Simulation summary

Within rMS-RPBEl, Co4W3NbGe4 (space group Pm) (remark: doubtful: it includes the strain energy of another functional's geometry) is found to have a formation energy of -0.2 eV/atom.

Y2Sb (space group I4/mmm) was studied in PBEsol, where its elastic stiffness constant C33 equals 146.1 GPa, its elastic stiffness constant C44 equals 37.67 GPa, its Poisson's ratio from the Hill-averaged bulk and shear moduli equals 0.253, its aggregate compressional wave velocity V_P equals 4.439 km/s, its shear sound speed (polycrystalline) equals 2.553 km/s and its θ_D from the mean sound velocity equals 281.9 K.

Within r2SCAN+D3(BJ), the neutral Sn vacancy (site 2 of 3) in Sn3ZrS7Se (space group P3m1) (periodic cell with 36 atoms) is found to have an average displacement of first-nearest-neighbor atoms away from the defect site of 0.184 Å and a largest atomic shift in the host crystal of 0.898 Å.

the ScTe2(001) surface (space group Immm) (slab thickness = 13.5 Å) was studied in PBEsol, where its average nearest-neighbor distance ⟨d_NN⟩ equals 2.954 Å, its z_max − z_min of the slab's atomic positions equals 12.42 Å and its separation of the closest pair of atoms equals 2.860 Å.